Calculated properties

r²SCAN gives SiC (space group P63mc) (6H polytype, in tension along [10-10], other stresses relaxed) a length of the most stretched Si–C bond at 12.5% tensile strain of 2.080 Å, a length of the most stretched Si–C bond at 15% tensile strain of 2.144 Å, a length of the most stretched Si–C bond at 17.5% tensile strain of 2.226 Å, a length of the most stretched Si–C bond at 18.8% tensile strain of 2.277 Å and a length of the most stretched Si–C bond at 20% tensile strain of 2.336 Å.

r2SCAN with HSE06 band edges gives a Ge-for-Mg substitution in MgZn3Se4 (space group P-43m) (alloy with an ordered atomic arrangement) (remark: the host's gap may be too narrow) a (2+/1+) level relative to the valence band maximum of 1.21 eV, a (2+/1+) level's depth below the conduction band minimum of 1.43 eV, a (1+/0) level relative to the valence band maximum of 1.50 eV and a (1+/0) level's depth below the conduction band minimum of 1.14 eV.

HSE06 on r2SCAN geometries gives an excess Co atom in non-crystalline SrTiO3 (charge state 0, averaged over the lowest-energy site in each cell) (remark: not checked against measurements; a learned potential made the glass) an insertion energy relative to an isolated Co atom of -1.39 eV.

r²SCAN predicts that a free-standing 0.59 nm diameter [100] nanowire of Nb3Al (space group Pm-3n) (8 atoms per repeat, as Al2Nb6, in a competing spin state with moments of up to 0.28 μB that sum to 0.26 μB) (remark: not checked against measurements; magnetic here, unlike the bulk, perhaps spuriously; functionals differ widely on its moments; another spin state competes) has a specific ballistic conductance G_b/A along the wire axis at T = 300 K of 0.893 ×10¹⁵ S/m².

DD-r2SCAN predicts that a C-for-Si substitution paired with a Zr-for-Si substitution in quartz (silica) (space group P3_221) (most stable geometry for each charge state) (remark: not checked against measurements) has an Ω_rel for q = +1 with E_F at the valence-band maximum of 16.0 Å3 and a relaxation volume ΔV_rel of the +1 charge state, Fermi energy at the conduction band edge of 36.7 Å3.

HSE06 on r2SCAN geometries predicts that a Ga atom (bonded to 5 O; 3.50 Å from the defect) at an O vacancy (charge +2; the missing O was bonded to 1 In and 2 Ga; nearest metals Ga at 2.1 Å, Ga at 2.2 Å, In at 2.9 Å, In at 3.3 Å and Ga at 3.4 Å) in amorphous In-Ga-O with In:Ga = 1:2 (remark: such values missed their lab check; a learned potential made the glass) has a ⁷¹Ga QCC (C_Q) of 3.1 MHz.

r2SCAN molecular dynamics gives the recoil ejection of Si2HF3 from the surface of H-terminated Si(111) (one H per surface Si) after addition of 2.6 HF per nm² (Si2HF3 with 2 Si-Si bonds to the surface given a translational kick straight out along the normal, its Si starting 2.96 Å under the highest atom, in a 1.15 nm² cell at 0 K) (remark: this method missed its lab check on differences between elements' cohesive energies; a weaker kick already tears the group apart; the threshold for a recoil of one of its atoms alone could be quite different) an energy threshold for recoil-induced ejection (E_thr) of 15.5 eV and a recoil threshold energy normalised by the frozen-atom removal energy of 3.08.

r²SCAN predicts that (111) cleavage with V replacing Ir atoms at the fracture plane in iridium (Ir) (space group Fm-3m) (1 V per 4 primitive in-plane unit cells (planar density 3.91 × 10¹⁴ cm⁻²), electrically neutral cell, fracture plane between layers 2.22 Å apart, V inside the crystal before fracture) has a q_Bader(V) of 1.39 e, a closest V-Ir contact of 2.683 Å and a length increase ΔL perpendicular to the sheet of 0.00 Å.

ωB97X-D3(BJ) gives the reactant adduct in the vapor-phase protolysis step Sc(CH3O)Br2 + CH3OH → Sc(CH3O)2Br + HBr (S = 0) a Sc–Br separation for the bond that undergoes scission in the reaction of 2.49 Å, a Mayer bond index of the Sc-Br bond that the reaction cleaves of 0.91, a H–O separation for the bond that undergoes scission in the reaction of 0.97 Å, a Mayer bond index of the H-O bond that the reaction cleaves of 0.93, a Sc–O distance (bond formed in the reaction) of 2.17 Å and a Sc-O MBO (bond formed on reaction) of 0.32.

harmonic transition-state theory on rev-vdW-DF2 gives the reaction chd* → cyclo[CH2CHCHCHCHCH]* + H* on Ru(0001) precovered with 1.9 (MeCp) per nm² (1.59 nm² cell, chd: 1,3-cyclohexadiene) (remark: this method missed its lab check on clean surfaces' barriers; any barrier to entering the layer is left out; may be too fast, as any rise to the separated fragments isn't counted) a log10 of the probability of reaction per impinging gas molecule at 300 °C, provided the layer does not block it of 0.0.

HSE06 gives a Mn-for-In substitution in indium nitride (InN) (remark: an unsure finite-size correction; a less sure level; a charge may not be stable; this method missed its lab check on levels) a zero-phonon line for hole capture in charge state +1 of 0.50 eV, a relaxation energy for hole capture in charge state +1 of 0.44 eV, an average phonon energy for hole capture in charge state +1 of 54 meV, a S (Huang–Rhys, lower bound) for h⁺ capture at q = +1 of 8.1 and a ΔE_b (classical, nonradiative hole capture, q = +1) of 0.00 eV.

rev-vdW-DF2 predicts that N2H4* dissociation into NH2NH* + H* on the Mo(321) surface at an acac coverage of 1.8 nm⁻² (1.67 nm² cell, acac: acetylacetonate) (remark: the layer has a lower arrangement that the search missed) has a d(N–H) at the transition state for the bond being cleaved of 1.32 Å, an absolute value of the transition-state imaginary frequency, frozen slab of 1171 cm⁻¹, a Bader charge on the adsorbate in the transition state (net) of -0.35 e and a ZPE correction to E_a,fwd of -0.19 eV.

r²SCAN gives S_i diffusion in anatase titanium dioxide (path: the lowest for long-range travel, charge +2) (remark: a rival form or path lies close; not checked against measurements) a migration energy E_m at ΔV/V_0 = -1.5% (hydrostatic) of 1.203 eV, a migration energy E_m at ΔV/V_0 = +1.5% (hydrostatic) of 1.077 eV, a hopping barrier for (001) biaxial strain of -2% of 0.972 eV, a hopping barrier for (001) biaxial strain of +2% of 1.262 eV, a minimum hopping barrier among orientations at ε = -1% under uniaxial stress σ ∥ [100] of 1.108 eV and a minimum hopping barrier among orientations at ε = +1% under uniaxial stress σ ∥ [100] of 1.160 eV.

r²SCAN gives La on Zr's site next to interstitial F in monoclinic ZrO2 (space group P21/c) (in its lowest form at each charge) (remark: not checked against measurements) a P_min (q = -2, E_F at VBM), lowest principal value of the elastic dipole tensor P_ij (P > 0 for expansion) of 16.6 eV, a P_2 (principal elastic dipole components ordered P_1 ≤ P_2 ≤ P_3, positive = expansive), q = -2, E_F = E_VBM of 19.5 eV and a maximum principal elastic dipole, charge -2, E_F − E_VBM = 0 (positive for expansion) of 26.9 eV.

r2SCAN with half a core hole gives an O atom (neighbours Ga at 1.82 Å (which has 4 O), Ga at 1.88 Å (5 O), Zn at 2.06 Å (5 O)) in amorphous oxide with a metal composition of In:Ga:Zn = 1:4:1 (undefected host, quenched structure no. 8, broadening width 1 eV, energies corrected to reproduce the experimental peak in ZnO) (remark: not checked against measurements; a learned potential made the glass) a cross section at the 1st of 2 maxima in the O K-edge NEXAFS spectrum of 1.08 Mb and a cross section at the 2nd of 2 maxima in the O K-edge NEXAFS of 1.22 Mb.

ωB97M-V//ωB97X-D3(BJ) predicts that the gas-phase dissociative electron attachment e⁻ + Se(OiPr)2 → Se(OiPr)⁻ + OiPr (remark: not checked against measurements) has a thermochemical onset at 0 K of 0.64 eV.

r2SCAN on HSE06 geometries gives a Be-for-B substitution paired with a vacant N site in h-boron nitride (space group P6_3/mmc) (at the measured lattice, charge +1, spin 1/2, about Cs symmetry, nucleus: B with 3 N at 1.43 to 1.48 Å, 2.38 Å from the atom with the most spin, mean of 2 alike) (remark: this charge is never the stable one) a ¹¹B quadrupolar coupling constant C_Q of 3.60 MHz and a N↑ − N↓ in the atom's Voronoi cell of 0.011 electrons.

PBEsol on HSE06 geometries gives a Hf-for-Al substitution paired with an Y-for-Al substitution in aluminum nitride (AlN) (charge 0, spin 1/2, about C1 symmetry, nucleus: Al with 4 N at 1.88 to 1.89 Å, 5.31 Å from the atom with the most spin) a quadrupole coupling constant C_Q(²⁷Al) of 1.65 MHz and a N↑ − N↓ in the atom's Voronoi cell of 0.008 electrons.

r²SCAN predicts that Se on O's site in HfZrO4 (space group P21) (an ordered alloy, on the 2a site with 2 Zr + 1 Hf + 1 O neighbours at a mean 2.21 Å) has a net atomic charge of Se from Bader analysis, defect charge state +4 of 0.81 e, a net atomic charge of Se from Bader analysis, defect charge state +2 of -0.07 e and a net atomic charge of Se from Bader analysis, defect charge state 0 of -1.00 e.

LAK on r2SCAN geometries gives an O atom (bonded to 3 In at 2.10 to 2.17 Å) in amorphous In-Ga-O with In:Ga = 3:1 (quenched sample no. 7, free of defects) (remark: such values missed their lab check; a learned potential made the glass) a C_Q(¹⁷O) of 4.46 MHz.

DD-RSH-CAM gives a Pd-for-Ta substitution in B-tantalum pentoxide (remark: a charge may not be stable) a PL FWHM (300 K, electron capture, initial charge -1) of 0.83 eV.

HSE06-D3//r2SCAN+rVV10 gives MoO2Cl2 adsorbed on a bare InAs(110) slab (adsorbed as the whole molecule, 0.64 per square nanometre) (remark: the same calculation in r2SCAN+rVV10 missed its lab check) an adsorption energy (negative if bound) of -1.62 eV.

r²SCAN gives an O atom (bonded to 2 In and 2 Zn; 3.68 Å from the defect) at interstitial H (charge -1; as a hydroxyl; nearest metals Zn at 2.2 Å, In at 2.4 Å, Zn at 2.4 Å, Zn at 2.7 Å and Zn at 3.0 Å) in amorphous In-Ga-Zn oxide (In:Ga:Zn = 1:1:2) (remark: not checked against measurements; a learned potential made the glass; it may ionize in a larger cell; metals trap two of the electrons, and in HSE06 such forms are almost never as stable as charge +1; without the cell's charged background, about 0.2 eV higher per unit of positive charge; with the core hole its sign may differ) an initial-state O 1s binding energy relative to the average for oxygen in the defect-free film of 0.10 eV and an initial-state O 1s core-level shift (CLS) from the same atom's binding energy in the pristine structure of -0.21 eV.

r²SCAN gives an O atom (bonded to 3 In and 1 Zn; 3.08 Å from the defect) at an O vacancy holding two H (charge 0; as two H on metals; the missing O was bonded to 3 In; nearest metals In at 1.8 Å, In at 2.2 Å, In at 2.3 Å, In at 3.1 Å and In at 3.3 Å) in amorphous In-Zn-O with In:Zn = 5:1 (remark: such values missed their lab check; a learned potential made the glass; includes a lasting rearrangement of the glass) a C_Q(¹⁷O) of 1.43 MHz and an EFG asymmetry parameter η of 0.84.

LAK on r2SCAN geometries gives an O atom (bonded to 2 Ga and 1 Zn; to 2 Ga and 2 Zn without the defect; 2.56 Å from the defect) at interstitial H (charge -1; as a hydroxyl; nearest metals Ga at 2.5 Å, Zn at 2.5 Å, Zn at 2.5 Å, Zn at 2.6 Å and Ga at 2.7 Å) in amorphous Ga-Zn-O with Ga:Zn = 2:1 (remark: such values missed their lab check; a learned potential made the glass; metals trap two of the electrons; includes a lasting rearrangement of the glass) a C_Q(¹⁷O) of 3.90 MHz.

r²SCAN predicts that interstitial H (charge -1; with two electrons trapped on metals) in amorphous oxide with a metal composition of In:Ga:Zn = 2:2:1 (remark: not checked against measurements; a learned potential made the glass; without the cell's charged background, about 0.2 eV higher per unit of positive charge; with the core hole its sign may differ; some sites may ionize in a larger cell; some sites aren't minima in HSE06; some sites include a lasting rearrangement of the glass; most sites are probably less stable than at charge +1) has an O 1s core-level shift ΔE_B in the initial-state approximation, averaged over O within 4 Å of the defect excluding hydroxyl groups and referenced to those atoms without the defect (mean value for 33 sites) of -0.06 eV, a minimum over 33 defect sites of the mean initial-state O 1s core-level binding-energy shift of non-hydroxyl O atoms within 4 Å of the defect, relative to the same atoms without the defect of -0.30 eV and a ΔBE(O 1s) (initial state, with defect minus without for the same atoms, mean over non-OH O at r ≤ 4 Å from the defect, max over 33 sites) of 0.17 eV.

transition-state theory with Eckart tunneling on ωB97M-V//ωB97X-D3(BJ) predicts that the gas-phase protonolysis of (MeCp)Rh(chd) by CH3OH, giving Rh(CH3O)(chd) and MeCpH (MeCpH: 1-methylcyclopentadiene, chd: 1,3-cyclohexadiene) (remark: this method missed its lab check on rates) has a log10 per-collision reaction probability (HPL, 100 °C) of -24.1, a log10 per-collision reaction probability (HPL, 200 °C) of -19.8, a log10 per-collision reaction probability (HPL, 300 °C) of -17.1 and a log10 per-collision reaction probability (HPL, 400 °C) of -15.3.

RPBE gives diffusion of the pair of substitutional Cl and a vacancy on Al sites along the Σ3 (112)[1-10] symmetric tilt grain boundary in L12 Al3Sc (remark: not checked against measurements) a ΔE_seg (reference: same defect in bulk Al3Sc, negative = segregation favored) of -1.39 eV.

r²SCAN gives an excess P atom in non-crystalline Zr41Si11N48 (initial guess: largest voids, structure relaxed, mean across sites) (remark: a learned potential made the glass) a Bader charge of P at the transition state of the easiest hop of -1.24 e, a volume enclosed by the zero-flux surfaces around P at the lowest-barrier hop's saddle point of 23.7 Å3, an atomic magnetic moment of P at the saddle of the minimum-barrier hop of 0 μB and a nearest-neighbour distance of P at the saddle point of the lowest-barrier hop of 2.27 Å.

HSE06 predicts that an O vacancy near the interface of monoclinic HfO2 with its (001) face on amorphous SiO2 (1.5 Å into the monoclinic HfO2 from interface 1, at a site bonded to 3 Hf, Fermi level at the VBM of monoclinic HfO2, against O2 molecules) (remark: one site in one model; a lower state of another sort isn't counted; not checked against measurements) has a defect formation energy E_f for q = +2 of -0.52 eV.

r²SCAN predicts that an O atom (bonded to 3 Ga; 3.14 Å from the defect) at an O vacancy holding two H (charge 0; as two H on metals; the missing O was bonded to 3 Ga; nearest metals Ga at 1.7 Å, Ga at 2.1 Å, Ga at 2.9 Å, Ga at 3.2 Å and Ga at 3.5 Å) in Ga2O3 (amorphous) (remark: not checked against measurements; a learned potential made the glass; with the core hole its sign may differ) has an initial-state O 1s binding energy relative to the average for oxygen in the defect-free film of -0.51 eV and an initial-state O 1s core-level shift (CLS) from the same atom's binding energy in the pristine structure of 0.22 eV.

optB86b-vdW gives PtSSe over ZrS2 (S, Pt and Se planes from the bottom up) at the AbC AbC/AbC BcA midpoint stacking (site letters run upward, cations lowercase and anions uppercase, layers constrained to equal in-plane lattice constants) (remark: not checked against measurements; sensitive to the choice of valence shells) a total energy relative to the AbC AbC-stacked bilayer of 36.98 meV per unit cell and a vertical distance between the nearest atomic planes of adjacent layers of 3.001 Å.